At the DFT (PBEsol) level, Zn6S5Se [P3m1, No. 156] shows a conduction-band effective mass of 0.16 m0.

At the DFT (LDA) level, SnGe7Se8 [Cm, No. 8] (biaxially strained by +0.8% in the (001) plane) shows a directionally averaged hole effective mass (harmonic mean) of 0.320 m0, an energy relative to the unstrained structure of 0.937 meV per atom and a ⟨σ∥⟩ (tension positive) of 0.837 GPa.

At the PBE+D3(BJ) level, WMoS4 [P-6m2] (+1.5% biaxial strain in the (0001) plane) shows an energy relative to the unstrained structure of 6.558 meV per atom and a ⟨σ∥⟩ (tension positive) of 4.159 GPa.

At the GFN1-xTB (tight binding) level, wurtzite SiGe [P63mc] (at 2 GPa) shows a V/N of 22.6 Å3/atom.